First-principles data

| Crystal | Symmetry | Functional | Average layer spacing d_avg [Å] |
|---|---|---|---|
| YCI | C2/m | PBE+D3(BJ) | 10.36 |
| ScNbS4 | P2/m | PBE+D3(BJ) | 5.552 |
| Ga2AsI | Cm, no. 8 | r²SCAN+D3(BJ) | 7.594 |
| Zn2GeP2Cl2 | C2, no. 5 | PBE+D3(BJ) | 5.290 |
| Ge2Sb4Se3Te5 | Cm, no. 8 | r²SCAN+rVV10 | 13.66 |
| HfSn2Se6 | C2/m | PBE+D3(BJ) | 6.050 |
| PdTa2Se6 | C2/m, no. 12 | PBE+D3(BJ) | 6.048 |
| BiCdO2Cl | P21/m, no. 11 | PBE+D3(BJ) | 5.983 |